Q: What does PBEsol on rescaled r2SCAN geometries give for F_{i} diffusion in V2N (space group P-31m, trigonal) (remark: not checked against measurements; reaching this path from the most stable site may cost more)?
A: The migration energy Em within the (001) plane excluding ZPE is 0.42 eV and the ZPE-corrected (001) in-plane migration barrier (ZPE from r2SCAN) is 0.42 eV.

Task: estimate the r2SCAN+rVV10 on rescaled r2SCAN geometries result for F migration by the interstitial mechanism in Ni2Al3 (space group P-3m1) (remark: not checked against measurements; the barrier within one plane is at rougher settings; one hop wasn't confirmed by a DFT saddle, so a barrier may be higher; reaching this path from the most stable site may cost more).
Answer: migration energy Em within the (001) plane excluding ZPE 1.16 eV and ZPE-corrected (001) in-plane migration barrier (ZPE from r2SCAN) 1.13 eV

Task: estimate the r²SCAN result for He_{i} diffusion in NbAl3 (space group I4/mmm, tetragonal) (remark: not checked against measurements; one hop wasn't confirmed by a DFT saddle, so a barrier may be higher).
Answer: migration energy Em within the (001) plane excluding ZPE 0.88 eV and energy barrier to diffusion parallel to the (001) plane including zero-point vibrational energy 0.83 eV

Q: What does PBEsol on rescaled r2SCAN geometries give for Cl_{i} diffusion in Ta2AlC (space group P63/mmc, hexagonal) (remark: not checked against measurements)?
A: The migration energy Em within the (001) plane excluding ZPE is 2.17 eV and the ZPE-corrected (001) in-plane migration barrier (ZPE from r2SCAN) is 2.15 eV.

Task: estimate the PBEsol on rescaled r2SCAN geometries result for S_{i} diffusion in Ti (space group P63/mmc, hexagonal) (remark: not checked against measurements).
Answer: migration energy Em within the (001) plane excluding ZPE 0.98 eV and ZPE-corrected (001) in-plane migration barrier (ZPE from r2SCAN) 0.95 eV

Q: What does r2SCAN on rescaled RPBE geometries give for S_{i} diffusion in Co (space group P63/mmc, hexagonal) (ferromagnetically ordered) (remark: not checked against measurements; this functional tends to overestimate metals' moments)?
A: The migration energy Em within the (001) plane excluding ZPE is 0.45 eV and the diffusion barrier within the (001) plane, with RPBE zero-point correction is 0.43 eV.

Task: estimate the r²SCAN result for B_{i} diffusion in NiSi (space group Pnma, orthorhombic) (remark: not checked against measurements; one hop wasn't confirmed by a DFT saddle, so a barrier may be higher).
Answer: migration energy Em within the (001) plane excluding ZPE 1.06 eV and energy barrier to diffusion parallel to the (001) plane including zero-point vibrational energy 1.05 eV

Q: What does r²SCAN give for O_{i} diffusion in NbSi2 (space group P6222, hexagonal) (remark: not checked against measurements; reaching this path from the most stable site may cost more)?
A: The migration energy Em within the (001) plane excluding ZPE is 0.55 eV and the energy barrier to diffusion parallel to the (001) plane including zero-point vibrational energy is 0.53 eV.